Calculated properties

intermetallic Co2Pd2Ni5 [C2/m] by HSE06 (remark: doubtful: the cell isn't fully relaxed) -> formation energy -0.18 eV/atom
Au7Ag5 [C2/m], neutral Ag vacancy (next to 2 Ag and 10 Au), 36-atom cell, Au-rich by r2SCAN+SOC (remark: doubtful: it includes the strain energy of another functional's geometry) -> formation energy 0.62 eV
MnAl, (100) film, about 8 Å thick (on the ordered crystal's own axes), with Sn for the outermost Al by MS-PBEl -> magnetic moment 1.34 μB/atom
Pb2Cd2Sn4Te3S5 [Cm] by PBEsol -> formation energy -0.39 eV/atom